rhombohedral In2O3, (0001) face, 4.9 Å film / HSE06@PBE / EA: 4.08 eV; vs lab value: In2O3 (Ia-3): electron affinity 4.5 eV
gamma-AlH3, (0 1 0) face, 11.1 Å film / DFT (PBE) / EA: 3.40 eV
K2CdSiSe4 [I-4], (100) surface, 11.3 Å film / DFT (PBE) / EA: 3.53 eV
rhombohedral InGaSe2 [R3m, #160], sheet, 1 layer / optB88-vdW (remark: doubtful) / EA: 4.52 eV